| Compound | System | Theory | Remark | Binding-energy shift of the As 3d photoemission peak from its position in the defect-free material [eV] |
|---|---|---|---|---|
| zinc blende GaAs | Cu-on-Ga substitution paired with an As vacancy, charge -1, atom: As with 1 Cu at 2.30 Å and 3 Ga at 2.41 to 2.43 Å, 2.3 Å from the defect | HSE06 ΔSCF on r²SCAN geometries | such values missed their lab check; one k-point can split like atoms by about 0.3 eV | -0.75 |